Formula  Space group  Functional  Formation energy [eV per atom]
PaBi2Ba3O9  P-3m1  r2SCAN  -2.6